Calculated properties

PET-MAD-S 1.6 (machine-learned potential) run on Pt2GaSi [P2_1/m, No. 11] finished: lowest optical phonon frequency at Γ (imaginary shown as negative) = 61.69 cm-1
HSE06 hybrid DFT run on (11-20)-oriented In3Ga2PSb4 surface [R3m, No. 160], 4.4 Å film finished: computed Eg^dir = 1.970 eV
HSE06 hybrid DFT run on Ca3MgS3O [Amm2, No. 38] finished: computed electronic band gap = 3.95 eV
GFN1-xTB (tight binding) run on GeSi3C [Cm, No. 8] finished: average DOS within approximately ±0.4 eV of the Fermi level = 0.117 states/eV per atom
r2SCAN meta-GGA run on SrCaPdGa [Amm2] finished: lattice parameter a = 4.369 Å, b-axis length = 4.417 Å, length of lattice vector c = 11.47 Å, density ρ = 4.560 g/cm^3, mean distance to the closest neighbouring atom = 2.837 Å, shortest interatomic distance = 2.523 Å
DFT (PBEsol) run on (110)-oriented CaLa3Pt2 surface [Pmc2_1, No. 26], 4.3 Å film finished: average DOS within approximately ±0.2 eV of the Fermi level = 1.026 states/eV per atom
HISS+SOC run on Ge2SbTe2Se [Pm, No. 6] finished: computed electronic band gap = 0.00 eV
r2SCAN+SOC run on Sc4IrCu2In [C2/m, No. 12] finished: average DOS within approximately ±0.4 eV of the Fermi level = 0.578 states/eV per atom
MACE-MPA-0 (machine-learned potential) run on ZnHf2O5 [Cmcm, No. 63] finished: Debye temperature ΘD from the average sound velocity = 364.8 K
HSE06 hybrid DFT run on Fe3Co3Pt2 [Fmmm, No. 69] (remark: doubtful: it relaxed to a cell whose proportions differ from the given one's by over 8%) finished: net magnetic moment μ = 2.07 μ_B/atom
DFT (PBEsol) run on Cd4SSe2Te [I-42m, No. 121] finished: lowest optical phonon frequency at Γ (imaginary shown as negative) = 40.32 cm-1
HSE06 hybrid DFT run on (11-20)-oriented Sc4GaC2Bi surface [P-6m2, No. 187], 8.4 Å film finished: vacuum work function = 2.74 eV
r2SCAN meta-GGA run on La2ScPt3Si4 [P-4m2], neutral Sc-on-Pt antisite (4-fold site), 30-atom cell finished: average DOS within approximately ±0.4 eV of the Fermi level = 0.374 states/eV per atom
DFT (PBEsol) run on Pd2AuZn6 [P-62m, No. 189] finished: lowest optical phonon frequency at Γ (imaginary shown as negative) = 22.16 cm-1
PET-OMat-S (machine-learned potential) run on Nb5CrMn4 [P4/mmm] finished: bulk elastic modulus = 205 GPa
r2SCAN meta-GGA run on Zr3Ir2RhAl3 [P31m, No. 157], neutral C interstitial defect (C_i), 27-atom cell finished: average DOS within approximately ±0.4 eV of the Fermi level = 0.510 states/eV per atom